First-principles data

Experiment gives V2O5 (Pmmn) an electronic permittivity of 4 and a refractive index of 2.42. We ran DFT (PBEsol) on orthorhombic V₂O₅ (Pmmn) and found that its lowest zone-center optical phonon frequency (negative if imaginary) is 63.02 cm⁻¹, its mean electronic dielectric constant ε∞ is 5.457 and its direction-averaged n(0) is 2.336. When LaNiO4 (P-1) (+1% uniaxial strain along [001]) is calculated with PBEsol+SOC, the net magnetization is 0.2 μ_B/atom. When Pd3In (Pm-3m) (+1.6% uniaxial strain along [110]) is calculated with HSE06 hybrid DFT (remark: without LO-TO splitting), the highest phonon wavenumber at q = 0 (without LO–TO splitting) is 195 cm⁻¹. We ran DFT (PBEsol) on chalcopyrite CdSnAs₂ (I4̄2d) ((100) in-plane biaxial strain of -1%) and found that its lowest zone-center optical phonon frequency (negative if imaginary) is 38.05 cm⁻¹. When MgTl₂Te₄ (R3̄m) is calculated with rVV10, the lowest zone-center optical phonon frequency (negative if imaginary) is 13.65 cm⁻¹. We ran OFR2 on W₆IrNi (Pm3̄) and found that its heat of formation is 0.1 eV/atom. When Pb₂Ge₃C (Cm) (P = 4 GPa) is calculated with HSE06 hybrid DFT, the average volume per atom is 22 Å3/atom. We ran MACE-MPA-0 (machine-learned potential) on TiGeN2O (Cc) and found that its compression modulus is 59 GPa.